Computed values

orthorhombic B6 V5 (131) surface (Cmmm, no. 65), terminated by B over V2B2; r2SCAN; surface relaxation Δz of the outer B atoms (relative to the slab center, outward positive): -0.04 angstrom
tetragonal Pd2 Si2 Y1 (103) surface (I4/mmm, no. 139), terminated by Pd over Si; r2SCAN; work function Φ: 4.12 eV
trigonal Cr2 S3 Se1 (0001) surface (P3m1, no. 156), terminated by S over Cr and Se, from the bulk band edges; r²SCAN+rVV10; VBM depth below vacuum: 6.44 eV
monoclinic Mo1 O6 Si2 (11-1) surface (C2/c, no. 15), terminated by O over Si; r²SCAN+U; offset of occupied surface levels above the VB edge: 0.22 eV; tensile surface stress τ averaged over in-plane directions: -0.5 N/m
cubic Hf1 O8 Sr6 (Fm-3m, no. 225); r2SCAN; ΔEf: -3.18 eV atom⁻¹
monoclinic N3 Sr2 V1 (C2/c, no. 15), Si substituting for vanadium; r²SCAN with HSE06 band edges (remark: further charges may be stable); no. of unpaired electrons for defect charge 0: 1; no. of unpaired electrons for defect charge -1: 0.00
Mg(VO)2(PO4)2 (P21/c), (011) surface, ending in O over half a plane of Mg and VO, from the bulk band edges; r²SCAN+U; VBM depth below vacuum: 6.77 eV
orthorhombic Ba4 Cu5 Fe1 O14 Y2 (130) surface (Cmmm, no. 65), terminated by half a layer of O over O, O, O, BaCu and YCu; r2SCAN; work function Φ: 5.00 eV
tetragonal Bi2 F2 O1 Sr2 Ti2 (101) surface (I4/mmm, no. 139), terminated by F over Sr and Sr and, on the other side, terminated by TiO over Bi; r2SCAN; mean surface excess energy per unit area: 0.83 J m-2; mean tensile surface stress τ (in-plane average): 0.8 N/m
φ-AgIn2 (I4/mcm, no. 140), neutral Ag vacancy, Ag-rich chemical potentials; r2SCAN; formation energy before relaxation: 0.54 eV; net magnetic moment change Δμ: 0.0 μ_B
monoclinic O4 Se1 Te1 (Cc, no. 9), small hole polaron; r2SCAN; energy gain of the trapped state over the delocalized state: 0.54 eV; level position above the VBM: 1.41 eV; strain energy of the distorted lattice: 0.87 eV
Pd2In3 (P-3m1), (01-11) surface, ending in In over Pd; r2SCAN; E_surf: 0.91 J m-2
orthorhombic Co5 Ga1 Y5 (001) surface (Cmcm, no. 63), terminated by YCo over Y and, on the other side, terminated by YCo over YCo and Y; r2SCAN; mean surface excess energy per unit area: 1.34 J m-2; mean tensile surface stress τ (in-plane average): 1.4 N/m
MgHgTe2 (R3m), neutral Mg vacancy, Mg-rich; r²SCAN+rVV10; net magnetic moment change Δμ: 0.0 μ_B
Li8PbO6 (R-3), Li on Pb's site; r²SCAN with HSE06 band edges; no. of unpaired electrons for defect charge -2: 1; no. of unpaired electrons for defect charge -3: 0.00
LaCoxRu1−xSi (x = 0.5) (P4/nmm, no. 129), disordered solid solution; r²SCAN+rVV10; V/N: 20.3 A^3/atom
brownmillerite-type Ca2Al2O5, neutral O vacancy, O-rich growth conditions, 8c site at fractional coordinates (0.14, 0.06, 0.48); r2SCAN; defect formation energy: 6.32 eV
orthorhombic Cd2 Hg1 S3 (Cmc2_1, no. 36), S interstitial; r²SCAN+rVV10 with HSE06 band edges; zero-phonon line for electron capture in charge state +1: 1.05 eV; dFC (electron capture, initial charge state +1): 0.46 eV; ⟨ħω⟩ (e⁻ capture, initial q = +1): 30 meV; classical ΔEb for nonradiative electron capture at charge +1: 0.19 eV; free-to-bound emission peak (radiative electron capture, initial q = +1): 0.59 eV; PL band width W(300 K) for electron capture by the +1 state: 0.38 eV
orthorhombic Bi1 Ca2 O6 V1 (Cmc2_1, no. 36), antisite Bi on the Ca sublattice; r²SCAN with HSE06 band edges; spectral width of the emission at room temperature (h⁺ capture, initial q = 0): 0.66 eV
trigonal Bi1 Ga1 O6 Te1 (0001) surface (P312, no. 149), terminated by half a layer of Bi over 3 O, from the bulk band edges; r2SCAN; VBM depth below vacuum: 5.33 eV
cubic Hf1 Os1 (Pm-3m, no. 221); r2SCAN; N(EF) with SOC: 0.12 per eV per atom; cohesive energy including spin-orbit coupling: 7.69 eV atom⁻¹
tetragonal Cs3 H5 Zn1 (I4/mcm, no. 140), Cu substituting for Zn; r²SCAN with HSE06 band edges; transition level ε(+/0) measured from the VBM: 1.38 eV; transition level ε(+/0) measured down from the CBM: 2.32 eV; transition level ε(0/−) measured from the VBM: 1.46 eV; transition level ε(0/−) measured down from the CBM: 2.24 eV
rhombohedral B6 Ca1 Hf1 O18 Sr6 (R-3, no. 148), Be substituting for B, growth conditions most conducive to defect formation; r²SCAN with HSE06 band edges; formation energy with the Fermi level at midgap: 0.53 eV
BiSiTe3 (P-31m), (0001) surface, ending in 3 Te over Si; r²SCAN+rVV10; E_surf: 0.13 J m-2
orthorhombic O3 V1 Y1 (Pnma, no. 62), neutral Y vacancy, Y-rich chemical potentials; r²SCAN+U; net magnetic moment change Δμ: -3 μ_B
tetragonal YOF (100) surface, terminated by YOF over YOF, from the bulk band edges; HSE06; VBM depth below vacuum: 6.03 eV
orthorhombic Ca2 Pd1 Zn2 (011) surface (Immm, no. 71), terminated by Ca over Zn; r2SCAN; work function Φ: 2.73 eV
Al1 N1, Ru substituting for Al; r²SCAN with HSE06 band edges; transition level ε(0/−) measured from the VBM: 3.68 eV; transition level ε(0/−) measured down from the CBM: 1.92 eV; transition level ε(−/2−) measured from the VBM: 4.43 eV; transition level ε(−/2−) measured down from the CBM: 1.17 eV; transition level ε(2−/3−) measured from the VBM: 5.56 eV; transition level ε(2−/3−) measured down from the CBM: 0.04 eV
Cd1 Te1, I substituting for Te, growth conditions most conducive to defect formation; r²SCAN+rVV10 with HSE06 band edges; formation energy with the Fermi level at midgap: 0.07 eV
h-BN, C substituting for N neighboring C substituting for B; HSE06; defect magnetic moment μ in the q = +1 state: 1 μ_B; defect magnetic moment μ in the q = 0 state: 0 μ_B; defect magnetic moment μ in the q = -1 state: 1 μ_B
(MoxCr1−x)2B (x = 0.25) (I4/mcm, no. 140), disordered solid solution; r2SCAN; mixing enthalpy: 52.0 meV/atom; symmetric Margules parameter W: 0.416 eV per shared site; ρ: 7.55 g/cm^3; relative excess volume V^E/V_Vegard: 1.2 %
Ba4WN4Cl2 (P21/m), (101) surface, ending in Cl (out of BaCl) over half a plane of Ba, Ba (out of BaCl) and BaN2Cl; r²SCAN+rVV10; surface relaxation Δz of the outer Cl atoms (relative to the slab center, outward positive): -0.17 angstrom